When a surface Ga atom (bonded to 3 O, and to C of the adsorbate; 1.1 Å below the adsorbate-free surface's top heavy atom) beside intact adsorbed CF2 on am-InGaZnO4 with a surface OH concentration of 6.9 per nm² (adsorbate coverage of 0.86 per nm²) is calculated with r2SCAN ΔSCF on r2SCAN+rVV10 geometries (remark: its lab check passed, but had no case like this; one small patch, and a learned potential made the glass; the surface is metastable, as it has a lower form; its calibration, in a metal, may not carry over; a bond of the surface opens), the core-level Ga 2p3/2 binding energy (from the vacuum level of the adsorbate-free surface, calibrated to one measured line) is 1122.12 eV.